DFT results

At the PBEsol on HSE06 geometries level, a pair made of a tin-on-germanium substitution and a missing silicon atom in zinc blende Si$_{0.5}$Ge$_{0.5}$ (F-43m, #216) (an ordered alloy, charge -1, spin 1/2, about Cs symmetry, nucleus: Si with 3 Ge at 2.39 to 2.45 Å and 1 Sn at 2.73 Å, 4.25 Å from the atom with the most spin) (remark: sensitive to the k-mesh; rough, as it's sensitive to the k-mesh; the isotropic part lacks core polarization) shows a ²⁹Si Fermi contact term of 12.5 MHz and a ²⁹Si anisotropic hyperfine parameter b (with A∥ = a + 2b) of 1.21 MHz.
According to HSE, Al on Si's site next to interstitial H in HfSiO4 (I41/amd) (charge +1, spin 1/2, about C1 symmetry, nucleus: Si with 4 O at 1.62 to 1.63 Å, 3.43 Å from the atom with the most spin) (remark: the isotropic part lacks core polarization) has a ²⁹Si Fermi contact term of 2.23 MHz and a ²⁹Si anisotropic hyperfine parameter b (with A∥ = a + 2b) of -0.36 MHz.
At the PBEsol on HSE06 geometries level, a pair made of substitutional boron and nickel in an interstitial position in diamond cubic Si (charge 0, spin 1/2, about Cs symmetry, nucleus: Si with 4 Si at 2.36 to 2.44 Å and 1 Ni at 2.44 Å, 2.44 Å from the atom with the most spin, mean of 2 alike) (remark: another electronic state than HSE06's; the isotropic part lacks core polarization) shows a ²⁹Si Fermi contact term of -3.50 MHz and a ²⁹Si anisotropic hyperfine parameter b (with A∥ = a + 2b) of -3.18 MHz.
According to DD-PBE0 on HSE06 geometries, Ca on Si's site in 4H-SiC (P63mc) (4H polytype, charge +1, spin 3/2, on the quasi-cubic site of Si, about Cs symmetry, nucleus: Si with 4 C at 1.83 to 1.89 Å, 3.85 Å from the atom with the most spin, mean of 4 alike) (remark: a state with opposed spins is lower; the ground state is unsure; the isotropic part lacks core polarization) has a ²⁹Si Fermi contact term of 6.80 MHz and a ²⁹Si anisotropic hyperfine parameter b (with A∥ = a + 2b) of -0.22 MHz.
At the HSE level, a pair made of a gallium-on-silicon substitution and a magnesium-on-silicon substitution in alpha-quartz SiO$_2$ (charge 0, spin 1/2, about C1 symmetry, nucleus: Si with 4 O at 1.56 to 1.66 Å, 4.26 Å from the atom with the most spin) (remark: the isotropic part lacks core polarization) shows a ²⁹Si Fermi contact term of -0.71 MHz and a ²⁹Si anisotropic hyperfine parameter b (with A∥ = a + 2b) of -0.26 MHz.
According to HSE, a niobium-on-silicon substitution in beta-Si$_3$N$_4$ (P6$_3$/m, #176) (charge -1, spin 1, about Cs symmetry, nucleus: Si with 4 N at 1.67 to 1.76 Å, 3.02 Å from the atom with the most spin, mean of 2 alike) (remark: the isotropic part lacks core polarization) has a ²⁹Si Fermi contact term of -10.4 MHz and a ²⁹Si anisotropic hyperfine parameter b (with A∥ = a + 2b) of 0.50 MHz.
According to r²SCAN on HSE06 geometries, a pair made of a calcium-on-gallium substitution and a silicon-on-gallium substitution in hexagonal GaN (charge +1, spin 1/2, about C1 symmetry, nucleus: Si with 4 N at 1.73 to 1.80 Å, part of the defect, 5.36 Å from the atom with the most spin) (remark: the isotropic part lacks core polarization) has a ²⁹Si Fermi contact term of 0.42 MHz and a ²⁹Si anisotropic hyperfine parameter b (with A∥ = a + 2b) of -0.10 MHz.
According to r²SCAN on HSE06 geometries, an oxygen–silicon divacancy in ZrSiO$_4$ (I4$_1$/amd, #141) (charge -3, spin 1/2, about Cs symmetry, nucleus: Si with 4 O at 1.62 Å, 3.65 Å from the atom with the most spin) (remark: the isotropic part lacks core polarization) has a ²⁹Si Fermi contact term of -21.4 MHz and a ²⁹Si anisotropic hyperfine parameter b (with A∥ = a + 2b) of -1.03 MHz.
At the DD-PBE0 on HSE06 geometries level, a pair made of a carbon-on-nitrogen substitution and a nitrogen antisite on the oxygen site in sinoite (Si$_2$N$_2$O) (charge +1, spin 1/2, about C1 symmetry, nucleus: Si with 1 O at 1.62 Å and 3 N at 1.72 to 1.76 Å, 5.57 Å from the atom with the most spin) (remark: the isotropic part lacks core polarization) shows a ²⁹Si Fermi contact term of -7.57 MHz and a ²⁹Si anisotropic hyperfine parameter b (with A∥ = a + 2b) of -0.87 MHz.